First-principles data

[r2SCAN+rVV10] AlCl3 adsorbed on Cu(100), with half a layer of Cl in fourfold hollows (c(2×2)), coverage 0.99 per nm², intact: distortion energy of the surface on adsorption = 0.06 eV, E_def(adsorbate) = 0.20 eV, adsorbate-surface interaction energy relative to the deformed fragments = -0.96 eV, nonlocal dispersion component of E_ads = -0.32 eV, zero-point energy change upon adsorption (ΔZPE) = 0.02 eV, highest harmonic vibrational frequency of the adsorbate = 581 1/cm
[RPBE//rev-vdW-DF2] atomic C adlayer on Ru(101̄5), 1.35 nm² cell: E_f per adsorbate at 0.7 nm⁻² (average, referenced to CH₄(g) and H₂(g)) = 1.41 eV, E_f per adsorbate at 3.0 nm⁻² (average, referenced to CH₄(g) and H₂(g)) = 1.48 eV
[PBE0-D3(BJ)//ωB97X-D3(BJ)] the gas-phase ion-pair formation e⁻ + SnHEt3 → SnHEt2⁻ + C2H5⁺ + e⁻ (remark: not checked against measurements): thermochemical threshold at 0 K = 9.22 eV
[HSE06 on r2SCAN geometries] amorphous In-Ga oxide (In:Ga = 2:1), O atom (bonded to 3 In and 1 Ga; 2.57 Å from the defect) at interstitial H (charge -1; as H on metal; nearest metals In at 1.9 Å, In at 1.9 Å, Ga at 2.5 Å, Ga at 2.6 Å and In at 3.2 Å) (remark: such values missed their lab check; a learned potential made the glass; usually not the lowest form at this charge; includes a lasting rearrangement of the glass): C_Q(¹⁷O) = 2.59 MHz
[binary-encounter-Bethe (BEB) theory on Hartree-Fock orbitals with an ωB97M-V threshold] gaseous Sn(acac)2, name: bis(acetylacetonato)tin (remark: not checked against measurements): Maxwellian electron-impact ionization rate coefficient at Te = 2 eV = 8.9e-16 m³/s, Maxwellian electron-impact ionization rate coefficient at Te = 3 eV = 6.2e-15 m³/s, Maxwellian electron-impact ionization rate coefficient at Te = 5 eV = 3.8e-14 m³/s, Maxwellian electron-impact ionization rate coefficient at Te = 10 eV = 2e-13 m³/s
[rev-vdW-DF2] surface reaction MoO₂Cl₂(ads) + Al(ads) → MoO₂Cl(ads) + AlCl(ads) on Mo(111): Mo-Cl bond length in the transition state (breaking bond) = 2.78 Å, Cl-Al bond length in the transition state (forming bond) = 2.61 Å, imaginary frequency of the transition state (magnitude, rigid slab) = 78 1/cm, net Bader charge on the adsorbate in the activated complex = -1.59 e, ZPE difference between transition state and initial state = 0.00 eV
[r2SCAN+rVV10] wurtzite GaN with 25% Sr and 25% Sn on the cation sublattice, stress-free, one quasi-random Ga24Sr12Sn12N48 cell: N effective coordination number = 3.1, mean bond distance of N to its bonded neighbours = 2.016 Å
[r2SCAN-D4/SMD//B3LYP-D4] the aqueous cleavage of the Si-O bond of Si(OH)2F-OSi(OH)3 (a cluster model of SiO2) by OH⁻, 6 further explicit waters, etchant at 1 mol/L, associative path (remark: this method missed its lab check): reactant-complex free energy at 25 °C, referenced to the free reactants = -47.2 kJ mol⁻¹, Gibbs free energy of the first transition state (Si-O bond formation and H transfer) relative to the separated reactants at 25 °C = -22.5 kJ mol⁻¹, ΔG(separated reactants → intermediate adduct) at 25 °C = -43.2 kJ mol⁻¹, Gibbs free energy change ΔG on going from the separated reactants to the second TS (Si–O scission) at 25 °C = -2.4 kJ mol⁻¹, ΔGPC relative to isolated reactants (T = 25 °C) = -42.2 kJ mol⁻¹